DFT results

1. HfSeS on WSeS: HSE06 with r²SCAN's spin-orbit shift calculated energy gap of the bottom layer 1.904 eV, calculated energy gap of the top layer 1.411 eV
2. HfSSe on MoSe2: HSE06 with r²SCAN's spin-orbit shift calculated energy gap of the bottom layer 1.795 eV, calculated energy gap of the top layer 1.411 eV
3. WSTe/PtS2 heterobilayer: HSE06 with r²SCAN's spin-orbit shift (remark: unreliable, as it has next to no gap) calculated energy gap of the bottom layer 2.621 eV, calculated energy gap of the top layer 1.649 eV
4. HfSe3/HfS3 heterobilayer: HSE06 with r²SCAN's spin-orbit shift calculated energy gap of the bottom layer 1.937 eV, calculated energy gap of the top layer 1.053 eV
5. MoTeSe/PtSeTe heterobilayer: HSE06 with r²SCAN's spin-orbit shift calculated energy gap of the bottom layer 1.131 eV, calculated energy gap of the top layer 1.592 eV
6. MoTe2/CdPSe3 heterobilayer: HSE06 with r²SCAN's spin-orbit shift calculated energy gap of the bottom layer 2.368 eV, calculated energy gap of the top layer 1.367 eV
7. PdSe2/PtSSe heterobilayer: HSE06 with r²SCAN's spin-orbit shift calculated energy gap of the bottom layer 2.111 eV, calculated energy gap of the top layer 2.252 eV
8. MoSeTe on In2Se3-oct: HSE06 with r²SCAN's spin-orbit shift (remark: unreliable, as it has next to no gap) calculated energy gap of the bottom layer 1.504 eV, calculated energy gap of the top layer 1.592 eV
9. PtTe2/MoTe2 heterobilayer: HSE06 with r²SCAN's spin-orbit shift calculated energy gap of the bottom layer 1.367 eV, calculated energy gap of the top layer 0.646 eV
10. antimonene/SnS2 heterobilayer: HSE06 with r²SCAN's spin-orbit shift (remark: unreliable, as it has next to no gap) calculated energy gap of the bottom layer 2.457 eV, calculated energy gap of the top layer 1.466 eV
11. SnS on BiOBr: HSE06 with r²SCAN's spin-orbit shift calculated energy gap of the bottom layer 3.083 eV, calculated energy gap of the top layer 2.126 eV
12. WTeSe/HfS2 heterobilayer: HSE06 with r²SCAN's spin-orbit shift calculated energy gap of the bottom layer 2.007 eV, calculated energy gap of the top layer 1.493 eV